HSE06 hybrid DFT predicts that the Li_Ga–S_N center in gallium(III) nitride (GaN) (charge +1, spin 1, about Cs symmetry, nucleus: Ga with 4 N at 1.92 to 1.98 Å, 1.98 Å from the atom with the most spin, mean of 2 alike) (remark: the isotropic part lacks core polarization) has a ⁶⁹Ga isotropic hyperfine coupling of -49.7 MHz and an axial hyperfine coupling constant b of ⁶⁹Ga (with A∥ = a + 2b) of 2.16 MHz.

DD-PBE0 on HSE06 geometries gives the Li_Ga–Si_Ga center in beta-gallium(III) oxide (C2/m) (charge +1, spin 1, on the Ga site with 4 O at a mean 1.84 Å and the Ga site with 4 O at a mean 1.84 Å, about C1 symmetry, nucleus: Ga with 4 O at 1.82 to 1.90 Å, 3.52 Å from the atom with the most spin) (remark: the isotropic part lacks core polarization) a ⁶⁹Ga isotropic hyperfine coupling of -39.9 MHz and an axial hyperfine coupling constant b of ⁶⁹Ga (with A∥ = a + 2b) of 0.70 MHz.